DFT-r2SCAN predicts that the (101) surface of HfSb2 (hafnium diantimonide) [I4/mcm] (4.5 Å thick) has a mean distance to the nearest neighbour of 2.879 Å, a distance between the film's outermost nuclei of 3.657 Å and a shortest distance between two atoms of 2.873 Å.
DFT-r2SCAN predicts that ZrCu2Sn [P6_3/mmc] has a lattice constant a of 4.294 Å and a lattice constant c of 8.438 Å.
DFT-HSE06 gives a neutral Al monovacancy in InGa3AlN5 [Imm2] (periodic cell with 50 atoms) a calculated gap between filled and empty levels of 0.771 eV, a net spin moment of the cell of 3 μB and a largest spin moment on one atom of 0.620 μB.
DFT (LDA) predicts that a Pb3Sn2SeTe4(001) slab [I4/mmm] (15.8 Å thick) has an ionization energy of 4.28 eV.
HISS predicts that a Li dopant on a Pd site (site 2 of 5) in HfPd12In3 [P4/mmm] (1/24 substitution) has a density of states within about 0.4 eV of the Fermi level of 0.237 states/eV per atom.
PET-OMat-S (machine-learned potential) predicts that SrCuP [P-6m2] has a shear modulus (Hill average) of 48.15 GPa, a Young's modulus (Hill average) of 115.0 GPa, an elastic constant C11 of 155.6 GPa, an elastic constant C12 of 32.90 GPa, an elastic constant C13 of 19.75 GPa and an elastic constant C33 of 116.6 GPa.
rev-vdW-DF2 predicts that Ge6AsNO8F6 [R3] has a median energy of the optical transitions of 6.633 eV and a hole mass (harmonic mean over directions) of 2.372 m_e.
MACE-MPA-0 (machine-learned potential) predicts that a MgHfZn(100) slab [P4/nmm] (9.6 Å thick) has a surface energy of 1.26 J/m2.